Computed values

Calculations on WFe2Ni (P4/mmm) (at 5 GPa) with r²SCAN yield a Fermi-surface average of vF of 3.797 10⁵ m/s, a spin polarization near the Fermi level of -50.64 % and a largest atomic spin magnetic moment of 1.652 Bohr magnetons.